Computed values

Compound  Case  Method  Remark  Fermi contact term of the ¹¹⁹Sn hyperfine interaction [MHz]  Anisotropic ¹¹⁹Sn hyperfine coupling constant b (A∥ = a + 2b) [MHz]
rutile SnO2  In incorporated on the Sn sublattice (In_Sn), charge +1, spin 1, about C2v symmetry, nucleus: Sn with 6 O at 2.00 to 2.17 Å, 2.17 Å from the atom with the most spin, mean of 2 alike  DD-PBE0 on HSE06 geometries  the isotropic part lacks core polarization  59.7  2.26